[DFT-r2SCAN] CdAl2SnO6 in R3, Tl-on-Cd substitution, 1 in 7 (remark: doubtful: the moment doesn't fit the electron count, so bands are partly filled on this k-mesh): net spin moment of the cell = 0.750 μB, largest spin moment on one atom = 0.185 μB
[DFT (LDA)] CdHgS2 in P3m1, Bi-on-S substitution (next to 4 Cd), 1 in 16 (remark: doubtful: the moment doesn't fit the electron count, so bands are partly filled on this k-mesh): net spin moment of the cell = 0.667 μB, largest spin moment on one atom = 0.333 μB
[LAK] LuOBr (lutetium oxide bromide), Te-on-Br substitution in a sheet, 12.5% Te (remark: doubtful): net spin moment of the cell = 1 μB, largest spin moment on one atom = 0.445 μB
[DFT-PBEsol] ScNiAlO4 in Imma, neutral vacant Sc site, 28-atom cell (remark: not the ground state): net spin moment of the cell = 5 μB, largest spin moment on one atom = 0.957 μB
[r2SCAN+D3(BJ)] YScInN3 in P2/m, neutral vacant Y site, 24-atom cell: net spin moment of the cell = 3 μB, largest spin moment on one atom = 0.522 μB
[DFT-PBEsol] ScGaN2 in R-3m, neutral vacant Ga site, 28-atom cell: net spin moment of the cell = 1.073 μB, largest spin moment on one atom = 0.090 μB
[DFT-r2SCAN] Heusler Co2MnGa, Zn-on-Mn substitution, 1 in 8 (remark: doubtful): net spin moment of the cell = 35.66 μB
[rev-vdW-DF2] KTeOF3 in P2_1, Sb-on-Te substitution, 1 in 4: net spin moment of the cell = 1.002 μB, largest spin moment on one atom = 0.269 μB
[DFT-r2SCAN] InAl5N4As2 in R3, neutral vacant As site (next to 3 Al and 1 In), 48-atom cell: net spin moment of the cell = 1 μB, largest spin moment on one atom = 0.195 μB
[DFT-PBEsol] MgZn3Se3Te in P3m1, Sb-on-Te substitution, 1 in 4 (remark: doubtful: the moment doesn't fit the electron count, so bands are partly filled on this k-mesh): net spin moment of the cell = 0.556 μB, largest spin moment on one atom = 0.121 μB
[DFT (LDA)] TlSnCl3 in R-3, Ga substituting for Sn, 1 in 6: net spin moment of the cell = 1 μB, largest spin moment on one atom = 0.401 μB
[DFT-r2SCAN] zinc blende ZnTe, Ge-on-Te substitution, 1 in 16 (remark: doubtful: the moment doesn't fit the electron count, so bands are partly filled on this k-mesh): net spin moment of the cell = 0.889 μB, largest spin moment on one atom = 0.179 μB